Relaxed structures from a DFT study of B on S's site in Zn4SeS3 (P-43m)

They can include metastable forms and reference structures, such as a clean host or a free molecule. Learned potentials proposed many of the starting structures, and made any amorphous part.

A periodic cell (BS35Se12Zn48, atomic moments summing to 0.6 μB), relaxed in r2SCAN:
96
Lattice="5.4591 10.9182 5.4591 5.4591 5.4591 -10.9182 -5.4591 10.9182 -5.4591" pbc="T T T"
Se 0.064 16.501 -16.25
Zn 1.486 18.041 -14.822
S 2.74 10.918 -13.622
S 0 13.676 -13.642
Zn 1.393 15.037 -12.32
Zn 4.063 12.26 -12.224
Se -0.074 16.542 -11.075
S 2.712 13.672 -10.92
S 2.806 19.078 -10.889
Se 5.396 10.766 -10.766
Zn -1.416 15.058 -9.601
Zn 1.379 17.775 -9.564
Zn 1.399 12.322 -9.521
Zn 6.85 12.253 -9.504
Zn 4.071 14.969 -9.521
Zn 4.084 20.457 -9.507
Zn 6.874 23.255 -9.487
Zn 3.955 9.207 -9.319
S 2.706 5.504 -8.196
B 5.519 8.209 -8.19
S -2.73 10.936 -8.179
S 2.699 10.891 -8.187
S 5.459 13.624 -8.192
S -0.018 13.703 -8.249
S 2.712 16.378 -8.227
S 5.463 19.101 -8.188
S 2.723 21.842 -8.201
Zn 3.959 7.17 -7.041
Zn 6.945 9.26 -6.988
Zn 4.072 12.263 -6.865
Zn -1.384 12.351 -6.887
Zn 1.404 14.972 -6.885
Zn 6.853 14.968 -6.877
Zn 4.032 17.778 -6.884
Zn 1.388 20.434 -6.874
Zn 6.838 20.442 -6.86
Zn 4.048 23.251 -6.879
Zn 1.331 9.548 -6.849
Zn 9.545 17.768 -6.823
Se 5.53 10.815 -5.568
S 2.729 13.619 -5.487
S -2.664 13.695 -5.475
S 8.207 13.673 -5.457
Se 0.042 16.398 -5.467
Se 5.419 16.356 -5.493
S 2.723 19.117 -5.469
S 8.125 19.067 -5.476
Se 5.444 21.852 -5.465
S -2.723 8.212 -5.431
S 2.66 8.235 -5.437
Se -0.033 10.947 -5.44
Zn 1.37 6.844 -4.054
Zn 4.075 9.546 -4.097
Zn 1.412 12.312 -4.053
Zn 6.864 12.287 -4.122
Zn -1.341 15.005 -4.059
Zn 4.039 14.96 -4.078
Zn 9.527 15.031 -4.052
Zn 6.789 17.747 -4.077
Zn 4.043 20.45 -4.066
Zn -1.385 9.518 -4.014
Zn 1.406 17.805 -4.04
S 5.454 8.194 -2.752
S 5.462 13.627 -2.77
S 0.007 2.74 -2.711
S 2.718 5.469 -2.726
S -0.007 8.147 -2.677
S 2.746 10.91 -2.729
S -2.701 10.956 -2.718
S 0.034 13.656 -2.719
S -2.694 16.354 -2.707
S 2.733 16.379 -2.735
S 0.022 19.149 -2.69
S 5.427 19.113 -2.732
Zn 1.392 4.076 -1.363
Zn 4.078 6.856 -1.411
Zn 1.43 9.483 -1.401
Zn -1.332 12.294 -1.381
Zn 4.076 12.317 -1.396
Zn 1.416 14.993 -1.384
Zn 6.845 14.981 -1.429
Zn -1.378 17.788 -1.382
Zn 4.036 17.788 -1.391
Zn 1.4 20.505 -1.325
S 2.729 8.141 0.018
Se 0.051 10.89 0.016
Se 5.465 10.916 0.009
S 2.743 13.649 0.005
S 8.179 13.667 -0.02
Se 0.025 16.398 0.021
Se 5.443 16.372 -0.012
Zn 4.051 9.505 1.399
Zn 1.422 12.316 1.415
Zn 6.863 12.334 1.41
Zn 4.059 14.978 1.413
S 2.753 10.917 2.747

A periodic cell (BS35Se12Zn48, charge +2, atomic moments summing to 0.6 μB), relaxed in r2SCAN:
96
Lattice="5.4591 10.9182 5.4591 5.4591 5.4591 -10.9182 -5.4591 10.9182 -5.4591" pbc="T T T"
Se 0.11 16.608 -16.188
S 2.713 16.475 -13.655
Zn 1.386 15.027 -12.386
Zn 4.107 23.282 -12.229
S 2.736 13.68 -10.933
Se 0.017 16.394 -10.914
S 2.723 19.078 -10.904
Se 5.779 10.419 -10.382
Zn 3.57 9.771 -9.785
Zn 1.346 12.366 -9.573
Zn -1.414 14.99 -9.499
Zn 4.111 15.001 -9.532
Zn 1.41 17.789 -9.472
Zn 4.016 20.445 -9.515
Zn 6.824 23.233 -9.545
B 6.765 9.49 -8.813
S 2.652 10.986 -8.154
S 0.035 13.69 -8.225
S 5.484 13.658 -8.184
S 2.751 16.363 -8.218
S 0.012 19.123 -8.179
S 5.421 19.096 -8.222
S 8.175 21.802 -8.192
S 2.73 21.859 -8.184
S 5.458 24.576 -8.201
Zn -1.281 12.202 -6.995
Zn 1.354 9.487 -6.868
Zn 1.45 14.984 -6.869
Zn 6.875 15.016 -6.85
Zn 4.035 17.775 -6.87
Zn 6.757 20.42 -6.896
Zn 4.04 23.275 -6.859
Zn 6.672 9.267 -6.766
Zn 4.097 12.333 -6.845
Zn 1.406 20.465 -6.847
Zn 3.672 6.516 -6.546
S -2.493 13.594 -5.641
S 2.714 2.762 -5.457
Se 0.038 10.899 -5.45
Se 5.473 10.903 -5.469
S 2.74 13.638 -5.471
S 8.195 13.674 -5.451
Se 0.099 16.444 -5.491
Se 5.427 16.367 -5.469
S 2.725 19.112 -5.474
S 8.089 19.054 -5.513
Se 5.431 21.848 -5.475
S -2.756 8.211 -5.434
S 2.705 8.217 -5.43
Zn -1.199 14.904 -4.228
Zn -1.443 9.591 -4.074
Zn 1.432 12.312 -4.061
Zn 4.034 14.975 -4.067
Zn 9.595 15.032 -4.105
Zn 4.034 20.426 -4.079
Zn 1.349 6.848 -4.05
Zn 4.09 9.538 -4.029
Zn 6.87 12.324 -4.048
Zn 1.421 17.833 -4.012
Zn 6.769 17.765 -4.046
Zn -3.848 12.79 -3.888
S -2.695 16.224 -2.932
S 5.425 13.628 -2.752
S 8.128 16.338 -2.772
S 0.012 2.753 -2.724
S 2.714 5.497 -2.718
S -0.002 8.217 -2.73
S 2.742 10.914 -2.731
S 0.042 13.634 -2.739
S 2.73 16.389 -2.732
S -0.015 19.145 -2.674
S 5.422 19.107 -2.728
S 2.711 21.802 -2.747
Zn -1.652 7.096 -1.664
Zn 1.518 3.955 -1.442
Zn 4.088 6.858 -1.402
Zn 1.414 9.554 -1.395
Zn -1.366 12.325 -1.394
Zn 4.05 12.309 -1.387
Zn 6.79 14.926 -1.412
Zn 1.427 14.972 -1.424
Zn 4.015 17.791 -1.387
Zn 1.361 20.542 -1.29
S 2.759 8.219 -0.029
Se 0.038 10.942 0.003
Se 5.462 10.933 0.012
S 2.736 13.656 0.004
Se -0.006 16.335 -0.012
Se 5.443 16.391 -0.018
Zn 1.489 7.002 1.424
Zn 4.068 9.549 1.418
Zn 1.429 12.331 1.418
Zn 6.871 12.324 1.409
Zn 4.087 14.966 1.374
S 2.761 10.946 2.763
Zn 4.135 12.303 4.086

A periodic cell (BS35Se12Zn48, charge +5), relaxed in r2SCAN:
96
Lattice="5.4591 10.9182 5.4591 5.4591 5.4591 -10.9182 -5.4591 10.9182 -5.4591" pbc="T T T"
S 0.039 13.578 -13.587
S 2.798 16.334 -13.57
Zn 4.06 12.364 -12.277
Zn 1.416 14.938 -12.303
Zn 1.784 20.783 -11.985
Se 0.022 10.918 -10.874
S -2.693 13.634 -10.897
S 2.74 13.669 -10.887
Se 0.048 16.368 -10.904
S 2.743 19.062 -10.91
Se 5.444 21.826 -10.904
Se 5.294 5.659 -10.714
S 2.947 7.952 -10.66
B 3.769 6.563 -9.814
Zn 3.783 9.95 -9.713
Zn 1.379 12.401 -9.511
Zn 6.865 12.388 -9.472
Zn -1.4 14.997 -9.47
Zn 4.064 15.022 -9.496
Zn 1.394 17.805 -9.458
Zn 4.04 20.416 -9.515
S 2.943 5.715 -8.429
S -2.744 10.97 -8.155
S 0.003 13.687 -8.182
S 5.457 13.683 -8.173
S 2.713 16.385 -8.185
S 5.43 19.061 -8.208
S 2.719 21.823 -8.192
S -0.118 8.278 -8.111
S 2.656 10.98 -8.114
Zn 6.527 20.752 -7.233
Zn -1.337 12.347 -6.871
Zn 6.851 14.993 -6.856
Zn 1.376 20.436 -6.864
Zn 1.326 9.552 -6.821
Zn 4.072 12.394 -6.846
Zn 1.413 14.998 -6.835
Zn 3.987 17.79 -6.848
Zn 4.026 23.181 -6.842
Zn 3.785 6.65 -6.421
Se 0.021 5.509 -5.47
Se 5.412 10.899 -5.481
S 8.148 13.617 -5.477
S -2.675 13.716 -5.48
Se 0.006 16.388 -5.455
Se 5.409 16.366 -5.479
S 2.698 19.129 -5.45
S -2.743 8.217 -5.408
S 2.653 8.253 -5.401
Se -0.019 10.952 -5.419
S 2.72 13.654 -5.449
Zn -3.537 12.06 -4.295
Zn 9.576 14.636 -4.072
Zn 1.377 17.784 -4.072
Zn 3.99 20.469 -4.09
Zn 1.386 6.85 -3.97
Zn -1.322 9.491 -4.029
Zn 4.077 9.519 -3.992
Zn 1.416 12.33 -4.041
Zn 6.831 12.271 -4.044
Zn -1.309 15.002 -4.017
Zn 3.987 15.003 -4.048
Zn 6.472 17.832 -4.005
S 0.039 2.8 -2.804
S 5.408 13.622 -2.776
S -2.684 16.42 -2.754
S -2.685 5.491 -2.734
S 2.74 5.468 -2.704
S 0.007 8.179 -2.685
S 5.445 8.182 -2.71
S 2.713 10.905 -2.732
S 0.028 13.658 -2.714
S 2.699 16.407 -2.716
S -0.027 19.144 -2.727
Zn 1.628 20.203 -1.631
Zn 1.404 4.066 -1.427
Zn 4.068 6.866 -1.362
Zn 1.419 9.522 -1.375
Zn -1.304 12.343 -1.37
Zn 4.007 12.289 -1.412
Zn 1.403 14.996 -1.389
Zn -1.354 17.791 -1.394
Zn 3.995 17.76 -1.375
Zn 6.513 14.601 -1.091
Se 0.046 5.471 0.014
S 2.727 8.184 0.015
Se 0.017 10.905 0.012
Se 5.452 10.934 -0.019
S 2.732 13.661 -0.01
Zn 4.053 9.535 1.348
Zn 4.027 15.011 1.341
Zn 1.399 12.332 1.35
Zn 6.852 12.283 1.375
Zn 1.399 17.75 1.372
S 2.703 10.908 2.704
Zn 4.142 12.295 3.715

A periodic cell (BS35Se12Zn48, charge +4, atomic moments summing to 0.5 μB), relaxed in r2SCAN:
96
Lattice="5.4591 10.9182 5.4591 5.4591 5.4591 -10.9182 -5.4591 10.9182 -5.4591" pbc="T T T"
Zn 4.085 12.328 -12.274
Zn 1.41 14.926 -12.314
Zn 1.78 20.763 -12.003
Se 0.018 10.908 -10.88
S -2.684 13.628 -10.9
S 2.747 13.651 -10.905
Se 0.047 16.377 -10.927
S 2.755 19.053 -10.918
Se 5.454 21.822 -10.92
Se 5.314 5.622 -10.764
S 2.93 7.937 -10.702
Zn 3.788 9.821 -9.722
B 3.986 6.781 -9.614
Zn 1.403 12.37 -9.516
Zn 6.862 12.358 -9.494
Zn -1.367 14.994 -9.485
Zn 4.066 15.006 -9.51
Zn 1.389 17.795 -9.477
Zn 4.05 20.419 -9.529
S 2.938 5.691 -8.453
S -2.731 10.965 -8.156
S 0.023 13.67 -8.187
S 5.455 13.657 -8.195
S 2.72 16.379 -8.198
S 5.437 19.059 -8.222
S 2.729 21.815 -8.191
S 5.488 24.506 -8.16
S -0.086 8.241 -8.139
S 2.685 10.949 -8.137
Zn 6.559 20.715 -7.206
Zn -1.334 12.343 -6.868
Zn 4.075 12.368 -6.862
Zn 6.843 14.975 -6.874
Zn 3.997 17.786 -6.858
Zn 1.391 20.441 -6.856
Zn 4.049 23.186 -6.855
Zn 1.352 9.524 -6.849
Zn 1.424 14.988 -6.839
Zn 3.779 6.62 -6.535
Se 0.03 5.496 -5.477
Se 5.427 10.897 -5.481
S 2.729 13.636 -5.455
S 8.157 13.618 -5.489
S -2.681 13.695 -5.479
Se 0.018 16.379 -5.453
Se 5.407 16.355 -5.496
S 2.715 19.124 -5.453
S -2.735 8.218 -5.425
S 2.685 8.225 -5.427
Se -0.002 10.924 -5.445
Zn -3.627 12.032 -4.325
Zn 1.422 12.307 -4.056
Zn 6.853 12.275 -4.058
Zn 9.55 14.715 -4.079
Zn 4 14.995 -4.058
Zn 1.398 17.781 -4.067
Zn 4.005 20.451 -4.067
Zn 1.411 6.846 -3.993
Zn -1.326 9.49 -4.034
Zn 4.08 9.504 -4.018
Zn -1.318 14.977 -4.038
Zn 6.549 17.798 -4.039
S 0.032 2.773 -2.787
S 5.417 13.61 -2.783
S -2.678 16.405 -2.765
S -2.681 5.478 -2.744
S 2.755 5.454 -2.714
S 0.011 8.16 -2.701
S 5.457 8.188 -2.715
S -2.676 10.87 -2.676
S 2.72 10.889 -2.741
S 0.028 13.633 -2.73
S 2.711 16.396 -2.721
S -0.015 19.137 -2.735
Zn 1.553 20.283 -1.56
Zn 1.408 4.058 -1.427
Zn 4.08 6.856 -1.371
Zn 1.418 9.498 -1.391
Zn -1.321 12.311 -1.399
Zn 4.01 12.284 -1.421
Zn 1.392 14.978 -1.413
Zn -1.356 17.792 -1.404
Zn 4.009 17.765 -1.386
Zn 6.548 14.611 -1.122
Se 0.043 5.438 0.026
S 2.733 8.172 0.003
Se 0.021 10.896 -0.003
Se 5.457 10.935 -0.019
S 2.731 13.657 -0.021
Zn 4.057 9.526 1.346
Zn 1.414 12.31 1.347
Zn 4.053 14.992 1.345
Zn 6.862 12.291 1.386
Zn 1.405 17.756 1.365
S 2.709 10.892 2.699
Zn 4.094 12.305 3.788

A periodic cell (BS35Se12Zn48, charge +3), relaxed in r2SCAN:
96
Lattice="5.4591 10.9182 5.4591 5.4591 5.4591 -10.9182 -5.4591 10.9182 -5.4591" pbc="T T T"
S 0.013 13.653 -13.624
Zn 4.045 12.244 -12.254
Zn 1.347 15.064 -12.32
Zn 1.961 20.682 -12.056
Se -0.084 16.606 -11.1
Se 5.47 5.49 -10.897
S 2.747 13.719 -10.948
Se 5.418 10.783 -10.784
S 2.856 19.055 -10.847
Zn 1.132 12.638 -9.81
Zn -1.423 15.135 -9.627
Zn 4.075 9.187 -9.511
Zn 6.837 12.298 -9.524
Zn 4.069 15.029 -9.512
Zn 1.35 17.777 -9.545
Zn 4.177 20.447 -9.472
S 2.741 5.53 -8.207
S -2.717 10.966 -8.184
S 5.472 13.663 -8.199
S -0.018 13.774 -8.233
S 2.723 16.417 -8.222
S 5.512 19.107 -8.155
S 2.743 21.814 -8.196
S 2.789 10.741 -7.961
B 4.08 9.553 -7.372
Zn 3.913 7.207 -7.05
Zn -1.366 12.379 -6.93
Zn 1.435 15.029 -6.874
Zn 6.872 15.009 -6.859
Zn 4.052 17.809 -6.873
Zn 6.915 20.449 -6.865
Zn 4.051 12.514 -6.845
Zn 1.387 20.448 -6.83
Zn 4.077 23.233 -6.839
Zn 1.16 9.399 -6.698
Se 5.204 10.445 -5.938
S 2.752 2.761 -5.486
S -2.662 13.714 -5.476
S 8.229 13.668 -5.473
Se 0.045 16.403 -5.466
Se 5.424 16.363 -5.491
S 8.171 19.022 -5.484
S 2.741 19.133 -5.469
Se 5.47 21.802 -5.454
S 2.574 8.142 -5.356
S -2.712 8.217 -5.435
Se -0.057 10.976 -5.424
S 2.711 13.672 -5.431
Zn -3.615 11.994 -4.392
Zn -1.281 14.987 -4.06
Zn 6.795 17.738 -4.079
Zn 1.434 17.796 -4.064
Zn 1.302 6.738 -3.964
Zn -1.341 9.445 -4.007
Zn 3.944 9.397 -3.957
Zn 1.412 12.308 -4.042
Zn 4.054 15.013 -4.048
Zn 9.558 15.008 -4.007
Zn 4.026 20.448 -4.035
Zn 7.134 12.586 -3.807
S -2.611 16.446 -2.765
S 0.012 2.738 -2.743
S -2.708 5.459 -2.725
S 2.729 5.451 -2.686
S 5.467 8.203 -2.723
S -2.648 10.907 -2.685
S 2.754 10.928 -2.726
S 0.047 13.655 -2.717
S 5.459 13.659 -2.734
S 2.724 16.382 -2.722
S 5.412 19.082 -2.74
S 0.057 19.154 -2.739
S 0.009 8.136 -2.64
Zn 1.371 4.054 -1.404
Zn 4.076 6.857 -1.379
Zn 1.444 9.501 -1.375
Zn -1.288 12.307 -1.397
Zn 4.08 12.309 -1.366
Zn 1.435 14.979 -1.378
Zn 6.876 15.029 -1.395
Zn -1.271 17.835 -1.399
Zn 4.021 17.767 -1.38
Zn 1.434 20.461 -1.398
S 2.737 8.155 0.021
Se 0.054 10.902 0.011
Se 5.477 10.93 0.015
S 2.736 13.632 0.001
Se 0.045 16.397 0.016
Se 5.425 16.356 -0.007
Zn 4.068 9.511 1.387
Zn 1.426 12.316 1.413
Zn 6.885 12.352 1.382
Zn 4.045 14.954 1.39
Zn 1.429 17.799 1.419
S 2.753 10.902 2.726
Zn 4.09 12.305 4

A periodic cell (BS17Se6Zn24, charge +3), relaxed in r2SCAN with forces of up to 0.11 eV/Å left:
48
Lattice="-5.4591 -5.4591 5.4591 -5.4591 5.4591 5.4591 -5.4591 0 -10.9182" pbc="T T T"
Zn -6.802 1.798 -7.096
Zn -9.762 -1.641 -6.521
Se -5.452 0.227 -5.702
S -7.986 -2.642 -5.51
S -8.187 2.755 -5.442
Se -11.015 -0.179 -5.176
Se -11.128 -4.976 -4.986
Zn -8.944 -4.277 -4.307
Zn -6.651 -1.236 -4.142
Zn -9.497 1.359 -4.07
Zn -12.314 3.961 -3.992
Zn -12.307 -1.651 -3.596
S -5.376 -2.651 -2.775
S -8.064 0.049 -2.804
S -10.818 2.756 -2.755
S -2.73 0.017 -2.74
S -13.647 0.018 -2.606
Zn -12.165 1.418 -1.452
Zn -4.009 -1.372 -1.372
Zn -6.829 1.483 -1.408
Zn -9.48 4.14 -1.422
Zn -9.027 -1.071 -1.109
S -8.065 -2.764 0.012
Se -10.845 -0.021 -0.031
Se -5.52 -0.024 -0.036
S -8.173 2.781 -0.029
Zn -9.485 -4.075 1.325
Zn -12.208 -1.45 1.38
Zn -6.809 -1.409 1.445
Zn -4.41 1.407 1.447
Zn -9.464 1.455 1.383
Zn -6.885 4.065 1.414
B -1.628 1.572 1.588
S -2.679 0.211 2.572
S -10.831 -2.759 2.708
S -8.12 0.031 2.727
S -5.414 -2.739 2.758
S -13.449 -0.017 2.759
S -5.585 2.743 2.891
Zn -9.694 -1.157 3.835
Zn -3.93 3.89 3.93
Zn -6.906 -4.029 3.962
Zn -12.144 1.456 4.055
Zn -6.881 1.28 4.251
Se -10.86 -0.013 5.532
S -8.172 2.74 5.51
S -8.157 -2.907 5.709
Zn -9.454 1.384 6.889

A periodic cell (BS35Se12Zn48, charge +3), relaxed in r2SCAN with forces of up to 0.13 eV/Å left:
96
Lattice="5.4591 10.9182 5.4591 5.4591 5.4591 -10.9182 -5.4591 10.9182 -5.4591" pbc="T T T"
S 0.018 13.629 -13.605
Zn 1.386 14.995 -12.265
Zn 4.104 12.239 -12.194
Zn 1.803 20.77 -11.991
Se -0.075 16.557 -11.12
Se 0.011 10.935 -10.866
S -2.707 13.68 -10.92
S 2.759 13.659 -10.917
S 2.791 19.076 -10.893
S 2.777 7.949 -10.671
Se 5.406 10.717 -10.722
Se 5.226 5.878 -10.444
Zn -1.361 15.088 -9.593
Zn 1.342 17.768 -9.557
Zn 1.483 12.329 -9.509
Zn 6.828 12.289 -9.523
Zn 4.073 14.998 -9.509
Zn 4.096 20.422 -9.482
Zn 6.87 23.236 -9.497
B 3.838 6.998 -9.323
Zn 4.081 9.288 -9.143
S 0.037 13.698 -8.273
S -2.729 10.982 -8.171
S 5.467 13.645 -8.2
S 2.693 16.39 -8.246
S 0.004 19.095 -8.186
S 5.481 19.052 -8.185
S 2.747 21.829 -8.192
S -0.085 8.242 -8.123
S 2.745 10.893 -8.137
Zn 4.07 7.209 -7.108
Zn 6.617 20.678 -7.1
Zn -1.289 12.37 -6.911
Zn 4.069 12.354 -6.865
Zn 1.417 14.986 -6.88
Zn 6.86 14.964 -6.881
Zn 3.972 17.776 -6.893
Zn 1.393 20.433 -6.88
Zn 1.377 9.553 -6.801
Zn 4.043 23.219 -6.839
S 2.746 8.215 -5.481
Se 5.453 10.911 -5.469
S 2.718 13.638 -5.472
S 8.196 13.626 -5.487
S -2.616 13.699 -5.483
Se 5.353 16.314 -5.549
Se 0.042 16.393 -5.462
S 2.72 19.123 -5.463
Se 0.008 5.504 -5.439
S -2.727 8.231 -5.399
Se -0.027 10.94 -5.417
Zn -3.522 12.058 -4.282
Zn 1.43 12.311 -4.051
Zn 4.014 14.96 -4.064
Zn 6.468 17.743 -4.059
Zn 1.422 17.774 -4.063
Zn 4.024 20.442 -4.072
Zn 1.47 6.85 -4.045
Zn -1.28 9.455 -3.977
Zn 4.073 9.495 -4.034
Zn 6.872 12.309 -4.047
Zn 9.501 14.805 -4.029
Zn -1.28 14.99 -4.028
S 8.173 16.496 -2.915
S 5.474 13.664 -2.759
S -2.647 16.408 -2.752
S 0.022 2.753 -2.72
S 2.753 5.449 -2.711
S -2.678 5.462 -2.718
S 0.056 8.102 -2.657
S 2.745 10.901 -2.736
S 0.06 13.653 -2.708
S 2.732 16.383 -2.72
S 0.014 19.142 -2.724
S -2.606 10.869 -2.635
Zn 1.649 20.238 -1.614
Zn 1.397 4.087 -1.362
Zn 4.076 6.855 -1.383
Zn 1.445 9.498 -1.378
Zn -1.275 12.337 -1.36
Zn 4.07 12.302 -1.43
Zn 1.443 14.975 -1.375
Zn -1.323 17.784 -1.38
Zn 4.017 17.762 -1.372
Zn 6.732 14.887 -1.274
S 2.736 8.15 0.028
Se 0.056 10.895 0.029
Se 5.471 10.924 -0.02
S 2.773 13.639 -0.004
Se 0.029 16.365 0.026
Zn 4.062 9.527 1.354
Zn 1.463 12.302 1.383
Zn 6.84 12.338 1.37
Zn 4.075 14.963 1.379
S 2.759 10.897 2.74
Zn 4.064 12.334 3.947

A periodic cell (BS35Se12Zn48, charge +3), relaxed in r2SCAN:
96
Lattice="5.4591 10.9182 5.4591 5.4591 5.4591 -10.9182 -5.4591 10.9182 -5.4591" pbc="T T T"
Se 0.064 16.507 -16.209
Zn 1.412 17.893 -14.623
Zn 1.52 14.798 -12.47
B 1.265 18.053 -12.505
Se 0.208 16.694 -11.362
S 2.491 18.834 -11.321
S 2.711 13.614 -10.903
Zn 3.68 9.847 -9.864
Zn 4.064 14.959 -9.556
Zn 1.314 12.33 -9.533
Zn 1.358 17.739 -9.396
Zn -1.653 14.734 -9.294
Zn 4.362 20.744 -9.195
S -2.757 10.948 -8.185
S 2.676 10.947 -8.183
S -0.022 13.659 -8.159
S 5.475 13.671 -8.211
S 2.733 16.361 -8.222
S 5.459 19.054 -8.186
S 2.675 21.848 -8.185
S 8.169 21.816 -8.2
S 5.44 24.515 -8.23
Zn 1.324 9.503 -6.926
Zn 4.068 12.365 -6.92
Zn 1.41 15.003 -6.851
Zn 6.872 15.003 -6.871
Zn 6.841 20.419 -6.877
Zn 4.055 23.236 -6.85
Zn 7.111 9.848 -6.812
Zn -1.469 12.303 -6.803
Zn 4.012 17.768 -6.839
Zn 1.378 20.413 -6.834
Zn 3.514 6.542 -6.639
Se 0.006 10.912 -5.501
Se 5.432 10.881 -5.537
S 2.736 13.639 -5.51
S 8.185 13.65 -5.48
Se 0.028 16.395 -5.46
Se 5.418 16.356 -5.496
S 2.703 19.101 -5.459
S 8.15 19.062 -5.484
Se 5.426 21.813 -5.469
S 2.64 8.206 -5.445
S -2.793 13.621 -5.372
Zn -1.298 9.376 -4.191
Zn 4.06 9.491 -4.075
Zn 1.432 12.294 -4.128
Zn 6.837 12.326 -4.116
Zn -1.357 14.944 -4.131
Zn 4.03 14.967 -4.083
Zn 9.55 14.965 -4.111
Zn 6.75 17.781 -4.098
Zn 4 20.445 -4.054
Zn 1.331 6.809 -4.042
Zn 1.382 17.804 -4.022
S -2.576 10.732 -2.803
S 2.731 10.893 -2.778
S 0.047 13.637 -2.797
S 5.409 13.593 -2.785
S 2.702 16.348 -2.758
S 8.061 16.291 -2.828
S -2.634 16.456 -2.843
S 5.402 19.094 -2.754
S 0 2.735 -2.732
S 2.724 5.461 -2.713
S 0.01 8.146 -2.717
S 5.445 8.185 -2.742
S 0.028 19.18 -2.697
Zn -1.169 12.121 -1.605
Zn 1.387 4.004 -1.372
Zn -1.421 6.842 -1.428
Zn 4.074 6.849 -1.371
Zn 1.421 9.499 -1.43
Zn 4.032 12.291 -1.422
Zn 1.431 14.921 -1.424
Zn 6.737 14.914 -1.441
Zn 4.012 17.736 -1.443
Zn -1.371 17.853 -1.423
Zn 1.384 20.534 -1.317
Se -0.012 16.348 -0.071
Se 0.026 5.467 -0.002
S 2.754 8.206 -0.019
Se 0.05 10.891 0.019
Se 5.447 10.922 -0.026
S 2.742 13.631 -0.011
S 8.163 13.66 -0.04
Se 5.426 16.36 -0.026
S 2.711 19.074 -0.048
Zn 1.412 17.746 1.347
Zn 1.404 6.93 1.371
Zn 4.072 9.538 1.405
Zn 1.463 12.3 1.395
Zn 6.816 12.301 1.396
Zn 4.046 14.963 1.392
S 2.768 10.931 2.757
Zn 4.132 12.293 4.083

A periodic cell (BS35Se12Zn48, charge +5), relaxed in r2SCAN:
96
Lattice="5.4591 10.9182 5.4591 5.4591 5.4591 -10.9182 -5.4591 10.9182 -5.4591" pbc="T T T"
Zn 1.358 14.929 -12.325
Zn 1.683 20.643 -11.88
S 2.745 13.657 -10.9
Se 0.03 16.408 -10.948
S 2.792 19.029 -10.865
Se 5.437 21.785 -10.936
Se 5.62 10.737 -10.732
Zn 3.545 9.782 -9.766
Zn 1.339 12.36 -9.575
Zn -1.402 14.982 -9.581
Zn 6.798 12.662 -9.528
Zn 4.052 15.035 -9.503
Zn 1.379 17.763 -9.449
Zn 4.075 20.431 -9.449
S -0.036 8.217 -8.176
S 0.012 13.716 -8.217
S 2.717 16.377 -8.178
S 0.003 19.093 -8.165
S 5.453 19.081 -8.19
S 2.715 21.816 -8.19
S 8.187 21.793 -8.188
S 5.458 24.536 -8.197
S 2.652 10.989 -8.139
S 5.425 13.721 -8.128
Zn -1.09 12.016 -7.245
Zn 4.057 12.364 -6.857
Zn 6.777 20.434 -6.889
Zn 4.026 23.226 -6.878
Zn 1.333 9.506 -6.841
Zn 1.447 14.975 -6.833
Zn 6.874 15.047 -6.827
Zn 4.054 17.774 -6.849
Zn 1.404 20.433 -6.841
Zn 3.653 6.532 -6.528
Se 5.421 10.932 -5.459
S 2.739 13.642 -5.453
Se 0.03 16.403 -5.473
Se 10.865 16.366 -5.478
S 2.724 19.098 -5.471
S 8.125 19.061 -5.497
Se 5.432 21.842 -5.467
S 2.693 8.242 -5.43
Se -0.029 10.952 -5.426
S 8.155 13.676 -5.423
Se 5.438 16.381 -5.449
S -2.964 13.893 -5.208
Zn -3.781 11.879 -4.275
Zn 1.351 6.856 -4.08
Zn -1.38 9.453 -4.083
Zn 1.476 12.295 -4.066
Zn 4.061 14.978 -4.054
Zn 1.457 17.768 -4.054
Zn 4.035 20.412 -4.096
Zn 4.088 9.49 -4.006
Zn 6.852 12.309 -4.004
Zn -1.036 14.933 -4.005
Zn 9.507 14.966 -3.989
Zn 6.761 17.786 -4.034
S 2.752 5.491 -2.773
S 8.121 16.367 -2.759
S 0.034 19.139 -2.764
S 2.683 21.839 -2.776
S 0.027 8.184 -2.708
S -2.654 10.86 -2.662
S 2.745 10.891 -2.741
S 0.099 13.572 -2.665
S 5.424 13.621 -2.745
S 2.733 16.367 -2.732
Zn 1.335 4.073 -1.745
Zn -1.651 7.09 -1.657
Zn 4.062 6.861 -1.399
Zn 1.416 9.557 -1.395
Zn -1.325 12.293 -1.369
Zn 4.042 12.303 -1.402
Zn 6.786 14.931 -1.425
Zn 1.473 14.979 -1.386
Zn 4.035 17.774 -1.418
Zn 1.435 20.427 -1.401
Zn -1.065 18.156 -1.073
S 2.763 8.215 -0.015
Se 0.031 10.903 0.029
Se 5.451 10.914 -0.022
S 2.733 13.632 0.005
S 8.189 13.671 -0.035
Se 5.45 16.387 -0.027
S 2.714 19.088 0.009
B 1.671 4.363 1.099
Zn 6.859 12.327 1.302
Zn 4.053 14.983 1.333
Zn 4.071 9.567 1.408
Zn 1.416 12.326 1.411
Zn 1.387 17.732 1.387
S 2.494 5.211 2.485
S 2.733 10.92 2.735
S 5.415 13.601 2.654
Zn 4.043 12.331 4.016
